According to r²SCAN, InAl2C [P6_3/mmc, hexagonal] has an average volume per atom of 14.8 Å^3/atom.

At the r²SCAN level, YbAgAuSi2 [I-4m2, tetragonal] shows an average volume per atom of 18.4 Å^3/atom.

At the r²SCAN level, La2Ru3B5 [C2, monoclinic] shows an average volume per atom of 14.4 Å^3/atom.

At the r²SCAN level, Zn3Ga4 [R-3, rhombohedral] shows an average volume per atom of 16.8 Å^3/atom.

According to r²SCAN, Y2Ni3GaSn4 [P-4m2, tetragonal] has an average volume per atom of 19.7 Å^3/atom.

According to r²SCAN, Cm2RuH6 [Fm-3m, cubic] has an average volume per atom of 10.6 Å^3/atom.

At the r2SCAN+rVV10 level, RbPbBeBr5 [C2/c, monoclinic] shows an average volume per atom of 34.0 Å^3/atom.

According to r²SCAN, Mo2Ni3Pt4 [C2/m, monoclinic] has an average volume per atom of 13.7 Å^3/atom.